Computed values

With DFT-r2SCAN, we obtain for Cd-doped layered hexagonal ZnS (33.3% of cation sites, layers held flat) (unstressed, disorder represented by a single Zn32Cd16S48 quasirandom cell) (remark: the same calculation in HSE06 missed its lab check) a calculated band gap (counting any defect levels) of 1.97 eV.
With HSE06 ΔSCF on r2SCAN+rVV10 geometries, we obtain for a C atom (bonded to H, 2 C and Zr; one of 5 alike) of intact adsorbed ZrCp(NMe2)3 on clean Ge(100)-p(2×2) with buckled dimers (θ = 0.78 nm⁻²) (remark: its lab check passed, but had no case like this; less sure, as electrons probably drifted into a level that the hole pulls down) a core-level C 1s binding energy (from the vacuum level of the adsorbate-free surface, calibrated to one measured line) of 290.97 eV.
Calculations on one H2O molecule in amorphous GeSe network (at one cell's bottleneck, in a ring of 8 Ge and 6 Se atoms, centred 2.29 Å from the nearest atom of the undisturbed glass, closest contact O to Ge 2.09 Å) with transition-state theory on r2SCAN+rVV10 (remark: not checked against measurements; a learned potential made the glass; may hold only below about 10^4 Pa; a lower path may be missing; uncertain by an order of magnitude or more; a real film may be far more permeable) yield a log10 of the permeability in mol/(m s Pa) (that cell's, dilute gas, 25 °C) of -25.6.
With PBEsol on r2SCAN geometries, we obtain for dissolved Nb in Ni3Si (Pm-3m) (rich limits set by the pure elements or spontaneous vacancies, ignoring other compounds) (remark: the same calculation in r2SCAN missed its lab check; this route is in doubt) an equilibrium activation energy of diffusion by Ni vacancies, from its most stable site (Ni-rich) of 4.59 eV and an equilibrium activation energy of diffusion by Ni vacancies, from its most stable site (Si-rich) of 1.69 eV.
With DFT-r2SCAN, we obtain for W diffusing interstitially in cubic titanium(IV) carbide (Fm-3m, #225) a Bader charge of W (in the lowest state) of 1.89 e.
With PW6B95-D3(BJ)//ωB97X-D3(BJ), we obtain for an intermediate formed when MoO2Cl2 undergoes gas-phase ligand exchange with BBr3 to yield MoO2BrCl and BBr2Cl (singlet state, old and new bonds both present) (remark: not checked against measurements) an enthalpy at 298 K relative to the separated reactants of 23.6 kJ/mol.
Calculations on a Cl atom (in BCl2; bonded to B) of the adsorbed product of the step BCl3 → BCl2* + Cl* on pristine Cu(111) (θ = 1.14 nm⁻²) with RPBE ΔSCF on r2SCAN+rVV10 geometries (remark: its lab check passed, but had no case like this; the product may have lower forms) yield a core-level Cl 2p3/2 binding energy (from the Fermi level, calibrated to one measured line) of 199.02 eV.
Calculations on the initial complex formed between AlCl3 and PH3 in the gas phase before protolytic cleavage to Al(PH2)Cl2 and HCl (multiplicity: singlet) with ωB97M-V//ωB97X-D3(BJ) (remark: not checked against measurements) yield an enthalpy at 298 K relative to the separated reactants of -73.0 kJ/mol.